Computed values

r²SCAN gives LaAgZnGe2 (space group I-4m2) a mean Bader basin volume V_Bader of La of 23.0 Å^3, a mean Bader basin volume V_Bader of Ag of 20.1 Å^3, a mean Bader basin volume V_Bader of Zn of 15.7 Å^3 and a mean Bader basin volume V_Bader of Ge of 21.6 Å^3.

r²SCAN predicts that La3ZnAl3 (space group C2/m) has a first-neighbor distance r(Zn–Al) of 2.62 Å, a closest Al–Al contact distance of 2.64 Å and a first-neighbor distance r(La–Al) of 3.23 Å.

r2SCAN+U+rVV10 gives Cr(HSeO3)(SeO3)·2H2O (space group Pc) a local magnetic moment on Cr of 2.41 μB.

r²SCAN predicts that TiVC2 (space group P63/mmc) has an Im ε_inter at ħω = 0.5 eV of 15, an Im ε_inter at ħω = 0.75 eV of 13, an Im ε_inter at ħω = 1 eV of 16, an Im ε_inter at ħω = 1.25 eV of 28, an Im ε_inter at ħω = 1.5 eV of 40 and an Im ε_inter at ħω = 2 eV of 26.

r²SCAN gives Ca2Ir5B4 (space group Fmmm) a mean Bader basin volume V_Bader of Ca of 12.5 Å^3, a mean Bader basin volume V_Bader of Ir of 19.0 Å^3 and a mean Bader basin volume V_Bader of B of 8.0 Å^3.

r²SCAN predicts that Rb3Sc(BO3)2 (space group P-3m1) has an effective mass of holes in the a–b plane of 1.3 m₀.

r²SCAN predicts that Ti2TaW2Mo4 (space group C2/m) has an Im ε_inter at ħω = 0.5 eV of 76, an Im ε_inter at ħω = 0.75 eV of 49, an Im ε_inter at ħω = 1 eV of 40, an Im ε_inter at ħω = 1.25 eV of 36, an Im ε_inter at ħω = 1.5 eV of 31 and an Im ε_inter at ħω = 2 eV of 26.

r²SCAN predicts that La4VOSe6 (space group P63mc) has an EFG V_zz (V) of -0.45 ×10²¹ V/m², a V quadrupolar asymmetry parameter η_Q of 0.08, an unsigned quadrupole coupling constant (QCC) of V of 0.566 MHz, a V NQR frequency ν_NQR (highest line) of 0.121 MHz, an EFG V_zz (O) of 0.70 ×10²¹ V/m² and an O quadrupolar asymmetry parameter η_Q of 0.05.

r2SCAN+rVV10 gives SrAu2Bi2 (space group I4/mmm) an unsigned quadrupole coupling constant (QCC) of Bi of 396 MHz and a Bi NQR frequency ν_NQR (highest line) of 66.0 MHz.

r²SCAN gives Fe4Co3 (space group R-3m) a number of 3d electrons per iron atom in filled states of 6.7, an occupied Fe 3d band center relative to the Fermi level of -2.83 eV, a number of 3d electrons per cobalt atom in filled states of 7.7 and an occupied Co 3d band center relative to the Fermi level of -3.16 eV.

r²SCAN gives Ba2In4GaSn3 (space group P-4m2) a resistivity–mean free path product along the worst axis of 189 ×10⁻¹⁶ Ω m².

HSE06 predicts that Pb2Bi2S5 (space group P-3m1) has a calculated minimum vertical gap between the valence and conduction bands of 1.27 eV, a calculated band gap in the presence of spin-orbit coupling of 0.69 eV and a calculated minimum direct band gap with spin-orbit coupling of 0.69 eV.

r²SCAN predicts that Ca5Pd4Au (space group P4/mmm) has an average Bader charge of Ca of 1.34 e, an average Bader charge of Pd of -1.36 e and an average Bader charge of Au of -1.29 e.

r²SCAN gives Nb6WPt (space group I4/mmm) a calculated energy gap of 0.00 eV.

r²SCAN predicts that HfFeAl (space group Amm2) has a net spin moment of 0.00 Bohr magnetons per atom.

r²SCAN predicts that CrCoRh2 (space group Pmmm) has a mean Bader basin volume V_Bader of Cr of 9.9 Å^3, a mean Bader basin volume V_Bader of Co of 10.7 Å^3 and a mean Bader basin volume V_Bader of Rh of 15.9 Å^3.